Calculated properties

HSE06+BSE run on monoclinic ordered Mg₀.₇₅Cd₀.₂₅O (No. 12) finished: ground-state direct-exciton binding energy = 0.412 eV, refractive index n at 589 nm with electron-hole interaction = 1.917
HISS run on A15 GaNb₃ finished: DOS within ~0.2 eV of E_F = 1.146 states/eV per atom
r²SCAN run on tetragonal FeIrRhW (No. 119) finished: DOS within ~0.2 eV of E_F = 0.533 states/eV per atom, mean carrier speed at the Fermi energy = 5.213 10⁵ m/s, near-E_F spin polarization = -23.09 %, maximum local spin moment = 2.934 Bohr magnetons
PET-MAD-S 1.6 (machine-learned potential) run on rhombohedral ordered Sn₁.₅Ge₀.₅CPb (No. 160) finished: volume per atom = 23.9 Å^3/atom
SevenNet-l3i5 (machine-learned potential) run on rhombohedral Al₄Pt (No. 166) finished: volume per atom = 15.8 Å^3/atom
HSEsol run on Ba2ScRuO6 (Fm-3m) (remark: not the ground state; without LO-TO splitting) finished: highest-frequency Γ mode without LO–TO splitting = 804 cm^-1
HSE12 run on trigonal CMoZr (No. 157) finished: calculated energy band gap = 0.00 eV
PBEsol run on MgZrPdAl (F-43m), on the lattice of MgZrPdZn finished: EPC constant λ = 0.742, mean free path of electrons at 300 K = 2.783 nm
r2SCAN+D4 run on BeZnCd2Se4 (P-42m) finished: direction-averaged optical dielectric constant = 6.294, polarization-averaged long-wavelength refractive index = 2.509
MACE-MPA-0+D3(BJ) (machine-learned potential) run on rhombohedral CaO₆WZn₂ (No. 146) finished: volume per atom = 12.2 Å^3/atom
WC run on cubic CoCuRhTa (No. 216) finished: volume per atom = 13.2 Å^3/atom
HSE06 run on CaFe2As2 (P-3m1) (remark: not the ground state) finished: magnetization M = 1.54 μB per atom
PBEsol run on trigonal C₄MoSiV₂ (No. 156) finished: volume per atom = 11.3 Å^3/atom
LDA run on rhombohedral NaRhSe₂ (No. 166) finished: Debye temperature Θ_D from the average sound velocity = 274.9 K
PBEsol run on tetragonal Mg₂Sn₂Sr (No. 139) finished: basal-plane ρλ = 27.88 10⁻¹⁶ Ω m², bulk resistivity × MFP, c direction = 25.64 10⁻¹⁶ Ω m², isotropic Poisson ratio (VRH) = 0.332, polycrystalline longitudinal sound velocity = 3.722 km s⁻¹, v_t (polycrystal) = 1.865 km s⁻¹, Debye temperature Θ_D from the average sound velocity = 206.2 K
MACE-MPA-0 (machine-learned potential) run on rhombohedral Pb₃S₅Sn₂ (No. 166) finished: volume per atom = 26.3 Å^3/atom